DFT results

1. LaRhGe (I4₁md): PET-OMAD-S (machine-learned potential) (remark: doubtful: it relaxed to a cell whose proportions differ from the given one's by over 8%; without LO-TO splitting) highest zone-center phonon 227 cm-1
2. Hf₄NbC₂N₃ (I4mm): PET-OMAD-S (machine-learned potential) (remark: without LO-TO splitting) highest zone-center phonon 657 cm-1
3. Al2NP (Pmc21): PBEsol (remark: without LO-TO splitting) highest zone-center phonon 661 cm-1
4. ScMo₅ (C2/m): MACE-MPA-0 (machine-learned potential) (remark: without LO-TO splitting) highest zone-center phonon 268 cm-1
5. SrCl₄ (P-1): PBEsol (remark: without LO-TO splitting) highest zone-center phonon 361 cm-1
6. Cr₂SbTe₆ (P-31m): r2SCAN (remark: not the ground state; without LO-TO splitting) highest zone-center phonon 230 cm-1
7. Hf2ZnN (R-3m): PBEsol (remark: without LO-TO splitting) highest zone-center phonon 545 cm-1
8. Sc2SbTe (P4/mmm): PBEsol (remark: without LO-TO splitting) highest zone-center phonon 223 cm-1